Simulation summary

Hf₂Pd₂LiAg [Amm2]
functional: BEEF-vdW
density of states within about 0.2 eV of the Fermi level: 0.426 states/eV per atom

Ta₂Mn₃Be [R-3m]
functional: GGA-PBEsol
elastic constant C33: 406.1 GPa
elastic constant C44: 115.8 GPa
Poisson's ratio (Hill average): 0.310
longitudinal speed of sound in a polycrystal: 5.768 km/s
transverse speed of sound in a polycrystal: 3.025 km/s
elastic Debye temperature: 436.7 K

HfCo₂Ag [P4/mmm]
functional: rVV10
density of states within about 0.2 eV of the Fermi level: 0.729 states/eV per atom
mean Fermi velocity: 2.091 10⁵ m/s
spin polarisation near the Fermi level: -85.67 %
largest spin moment on one atom: 0.568 μB

Ba2SrRuO6 [I4/m], -1% biaxial strain in the (001) plane
functional: SOGGA11
remark: not the ground state
net moment: 0.20 μB/atom